DFT results

HSE06 run on MnRuIrGe (space group F-43m), (110) surface, 6.3 Å film (remark: doubtful: it includes the strain energy of another functional's geometry) finished: surface energy = 1.96 J/m²
r²SCAN run on tetragonal BaTiO3 (space group P4mm), Sr substituting for Ba, 1 in 8 finished: substitution energy = -0.16 eV
HSE06 run on HfAgZn14 (space group Amm2), Vac(Zn)× (next to 1 Ag, 1 Hf and 12 Zn), 32-atom host supercell finished: density of states within about 0.4 eV of the Fermi level = 0.263 states/eV per atom
HSEsol run on CuSbS2 (space group P-1) finished: theoretical widest gap near the Fermi level = 1.860 eV, theoretical gap between filled and empty levels = 1.860 eV; vs measured: CuSbS2 (Pnma): band gap 1.5 eV (approximate)
PBEsol run on Fr4AuBr3 (space group Cmmm), Zn(Au), 1 in every 4 substituted finished: substitution energy = 1.65 eV
PBEsol run on H-phase Ti2AlN, Pb(Ti), dopant: Pb, 2.78% finished: density of states within about 0.4 eV of the Fermi level = 0.436 states/eV per atom
r²SCAN run on Cs2NbBr2I4 (space group I4/mmm) finished: lattice constant a = 8.230 Å, lattice constant c = 11.09 Å
PBEsol run on CoPt5 (space group P-62m) finished: elastic constant C13 = 207.9 GPa, elastic constant C33 = 383.2 GPa, elastic constant C44 = 48.55 GPa, largest spin moment on one atom = 2.130 μB, Poisson's ratio (Hill average) = 0.374, longitudinal speed of sound in a polycrystal = 4.317 km/s
PBEsol run on KTl2F7 (space group Cmmm) finished: electron effective mass = 0.41 electron masses
AM05 run on Sr3Mg9Zn2 (space group Immm) finished: density of states within about 0.4 eV of the Fermi level = 0.598 states/eV per atom
OFR2 run on Co8NiAg (space group P3m1) finished: density of states within about 0.4 eV of the Fermi level = 0.826 states/eV per atom, spin polarisation near the Fermi level = -62.64 %, largest spin moment on one atom = 1.755 μB
LDA run on Cu2ZnSiS2Te2 (space group Fmm2), Bi(Te), 1 in every 8 substituted finished: theoretical gap between filled and empty levels = 0.000 eV
HSE06 run on stannite copper cadmium tin selenide, Ni(Sn), 1 in every 4 substituted finished: theoretical gap between filled and empty levels = 0.000 eV, net spin moment of the cell = 2 μB, largest spin moment on one atom = 1.440 μB
r²SCAN run on YNi4Sb2 (space group P4_2/mnm) finished: volume = 16.1 Å³ per atom
r²SCAN+SOC run on V6W5Mo (space group C2/m), Nb(W) (site 2 of 3), 1 in every 10 substituted (remark: doubtful: it includes the strain energy of another functional's geometry) finished: substitution energy = 0.34 eV
HISS+SOC run on Ca2PbI6 (space group P-31m), freestanding sheet, number of layers: 2 finished: electron affinity = 3.54 eV